DFT results

* the aqueous cleavage of the Ge-H bond of Ge(OH)3-H by OH⁻, 3 further explicit waters, etchant at 1 mol/L, an alternative to the lowest path found, associative path: PBE0-D3(BJ)/SMD//B3LYP-D4 (remark: this method missed its lab check; ωB97M-V's barriers for Ge and SiGe are far above those from measured etch rates) free energy of activation ΔG_act (25 °C, max. rise from reactants or any prior minimum) 102.2 kJ mol⁻¹
* splitting of the silicon–hydrogen bond of Si(GeH3)F2–H (a cluster mimicking SiGe) by HF dissolved in water, 3 further explicit waters, etchant at 1 mol/L, associative path: PBE0-D3(BJ)/SMD//B3LYP-D4 (remark: this method missed its lab check) free energy of activation ΔG_act (25 °C, max. rise from reactants or any prior minimum) 50.3 kJ mol⁻¹, log10 k (Eyring, per bond, k in s⁻¹, 25 °C, 1 M etchant) 4.0
* the aqueous cleavage of the Si-N bond of Si(NH2)3-NHSiH3 (a cluster model of silicon nitride) by water (helped by NH3), 3 further explicit waters, etchant at 1 mol/L, associative path: LC-ωPBE-D3(BJ)/SMD//B3LYP-D4 (remark: this method missed its lab check; ωB97M-V's Si-N barriers are far below those from measured etch rates) free energy of activation ΔG_act (25 °C, max. rise from reactants or any prior minimum) 65.6 kJ mol⁻¹, log10 k (Eyring, per bond, k in s⁻¹, 25 °C, 1 M etchant) 1.3
* aqueous cleavage of the B-N bond of B(NH2)(OH)-NHB(NH2)2 (a cluster model of boron nitride) by F⁻, 3 further explicit waters, etchant at 1 mol/L, an alternative to the lowest path found, associative path: ωB97M-V/C-PCM//B3LYP-D4 (remark: this method missed its lab check) free energy of activation ΔG_act (25 °C, max. rise from reactants or any prior minimum) 107.2 kJ mol⁻¹